{"formula": "adsorbate-free c(4×4)β GaAs(001)", "case": "reaction H2S(g) → SH* + H* (dissociative adsorption) at the two atoms of one dimer (bare As and bare As), the dimer is the middle one of its block, 1.28 nm² cell", "xc": "HSE06-D3(BJ)//r2SCAN+rVV10", "remark": "not checked against measurements", "energy of adsorption before reaction, with negative values for bound states [eV]": -0.27, "E_rxn (product vs. separated reactants) [eV]": 0.82}
{"formula": "Ga2O3 in the amorphous phase", "case": "O atom (bonded to 3 Ga; 2.56 Å from the defect) at interstitial H (charge -1; as a hydroxyl; nearest metals Ga at 2.0 Å, Ga at 2.5 Å, Ga at 2.5 Å, Ga at 3.1 Å and Ga at 3.7 Å)", "xc": "r²SCAN", "remark": "such values missed their lab check; a learned potential made the glass; metals trap two of the electrons, and in HSE06 such forms are almost never as stable as charge +1", "¹⁷O QCC (C_Q) [MHz]": 5.39, "ηQ": 0.66}
{"formula": "HCl on bare NiSi(010), Miller indices referred to the Pnma cell with b as the short axis", "case": "coverage 0.89 per nm², reacted: split into Cl (on Si) and H (on Si), 1 Cl-H bond opened", "xc": "r2SCAN+rVV10", "remark": "not checked against measurements; the thin slab distorts; the surface is metastable, as it has a lower form; other products may be lower", "reactive adsorption energy E_ads vs. gas-phase adsorbate (more negative = stronger binding) [eV]": -2.29}
{"formula": "the reaction Al(iPr-amd)(CH3)2* → Al(CH3)2* + iPr-amd* on Cu(111)", "case": "iPr-amd: N,N'-diisopropylacetamidinate", "xc": "harmonic transition-state theory on r2SCAN+rVV10//rev-vdW-DF2", "remark": "the same calculation in rev-vdW-DF2 missed its lab check on barriers", "lg(k_fwd/s⁻¹) at 200 °C": 4.1, "lg(k_fwd/s⁻¹) at 300 °C": 5.3, "lg(k_fwd/s⁻¹) at 400 °C": 6.2, "log10 of the reverse rate constant in s⁻¹ at 300 °C, per site at unit coverages": 9.2, "log₁₀ of the surface reaction probability per collision from the gas phase at 300 °C": -2.7}
{"formula": "amorphous InGaZnO4 generated with a cooling rate of 270 K/ps", "case": "O atom (bonded to 1 In, 1 Ga and 2 Zn; 3.67 Å from the defect) at an O vacancy (charge 0; the missing O was bonded to 1 In and 2 Zn; nearest metals Zn at 1.7 Å, Zn at 1.7 Å, In at 2.5 Å, Ga at 3.6 Å and Zn at 3.6 Å)", "xc": "r²SCAN", "remark": "such values missed their lab check; a learned potential made the glass", "¹⁷O QCC (C_Q) [MHz]": 1.49, "ηQ": 0.89}
{"formula": "Si3Ge (space group P-4m2) in which In replaces 1.56% of the Ge atoms (1.9×10²⁰ cm⁻³)", "case": "ordered alloy, periodic array of neutral dopants, at the undoped r2SCAN lattice, no spin-orbit coupling", "xc": "r²SCAN", "remark": "not checked against measurements", "EV − EF (undoped host with the same number of holes in jellium) [eV]": 0.124}
{"formula": "NH2/NH-terminated amorphous Si3N4 (4.3 NH2/nm², 4.3 NH/nm²)", "case": "reaction [C5H7O2]* + HfCp2Me2 → Me* + [C5H7O2]Hf(C5H5)2Me (HfCp2Me2 = bis(cyclopentadienyl)dimethylhafnium) at a full inhibitor layer of acetylacetone (enol) (bound by Hacac + NH2* → C5H7O2* + NH3; 3.4 per nm²), less one molecule per cell,, 1.16 nm² cell", "xc": "optB88-vdW//r2SCAN+rVV10", "remark": "not checked against measurements; from a constrained structure, not a true saddle; its edge-sharing tetrahedra may be unusually reactive; one patch of a glass that a learned potential made; the slab has a lower form", "apparent barrier (transition state vs. separated reactants) [eV]": 3.31, "ETS − EIS, with the adsorbed state as initial state (IS) [eV]": 4.34}
{"formula": "the reaction cyclo[C(CHCH)CCHCHCHCH]* + O* → cyclo[C(CCH)CCHCHCHCH]* + OH* on Ru(10-15)", "xc": "optB88-vdW//rev-vdW-DF2", "remark": "the same calculation in rev-vdW-DF2 missed its lab check", "ETS − EIS, with the reactants adsorbed separately as the initial state [eV]": 1.42}
{"formula": "a vacancy of O at the 180° domain wall on (010) in polar orthorhombic (Pca21) HfO2", "case": "with the tetragonal pattern reversed and the polar layers in register, which is locally Pbca, charge 0, defect at (0.25, 0.25, 0.25) of the non-polar parent's cell, 4-fold O site, one defect per 53 Å² of wall, wall moving with oxygen crossing the cation plane", "xc": "LDA on r2SCAN+rVV10 geometries", "remark": "not checked against measurements", "activation energy for the domain wall to step through the defect (easier direction) [eV]": 0.864, "activation energy of the single wall step that crosses the defect, taken in the harder direction [eV]": 0.875, "overall DW propagation barrier across the defect site (easier direction) [eV]": 0.864, "overall energy barrier for the domain wall to pass the defect, harder direction [eV]": 0.875, "Eb of the pristine domain wall (same wall area) [eV]": 0.840}
{"formula": "H interstitial in an amorphous Ga-Zn mixed oxide (Ga:Zn = 2:1 by moles of metal)", "case": "168-atom sample no. 2", "xc": "r²SCAN", "remark": "a learned potential made the glass; not checked against measurements", "average site energy over all O sites, referenced to the lowest-energy configuration found, q = +1 [eV]": 1.03, "std. dev. of E over all O sites, charge state +1 [eV]": 0.47}
{"formula": "Si-O bond breaking by HF (aqueous, SiO_xN_y cluster model Si(NH2)3-OSiH3)", "case": "3 further explicit waters, etchant at 1 mol/L, associative path", "xc": "ωB97M-V/SMD//B3LYP-D4", "remark": "this method missed its lab check; probably overstates the barrier, as another protonated group would leave first", "Gibbs free energy of activation ΔG‡ at 25 °C for the greatest climb from the reactants or any previously reached minimum (whether or not on the path) [kJ/mol]": 74.7, "log₁₀(k_TST/s⁻¹) per bond (25 °C, [etchant] = 1 M)": -0.3, "log_10 of the per-bond second-order Eyring rate constant (M⁻¹ s⁻¹) at 25 °C in the dilute limit": 7.4}
{"formula": "Mo", "sg": "Im-3m, No. 229", "case": "[001]-oriented step edge on the (110) face, unreconstructed, one layer high, from the vicinal (750) surface with terraces 13.3 Å wide", "xc": "LDA on rescaled PBEsol geometries", "remark": "such dipoles came out smaller than the few measured ones", "dipole moment per step-edge period μ_step (positive for a work function decrease) [D]": 0.242}